Simulation summary

Q: What does r²SCAN with half a core hole give for an O atom (of a hydroxyl; neighbours In at 2.15 Å (which has 5 O), In at 2.18 Å (6 O), In at 2.43 Å (7 O); H at 0.978 Å; 0.98 Å from the defect) at interstitial H (charge +1; as a hydroxyl; nearest metals In at 2.6 Å, In at 2.7 Å, In at 2.8 Å, Ga at 2.8 Å and Zn at 2.9 Å) in a-InGaZnO4 cooled at a rate of 270 × 10¹² K/s (1 eV broadening applied, energy calibrant: measured ZnO peak) (remark: such values missed their lab check; a learned potential made the glass; includes a lasting rearrangement of the glass)?
A: The onset of the O K-edge absorption (where the cross-section reaches 0.25 Mb) is 533.41 eV, the centroid of the O K-edge absorption (over 528 to 548 eV) is 539.89 eV, the peak energy of the O K-edge absorption (1st of 3 peaks) is 535.0 eV, the peak energy of the O K-edge absorption (2nd of 3 peaks) is 538.4 eV and the peak energy of the O K-edge absorption (3rd of 3 peaks) is 541.4 eV.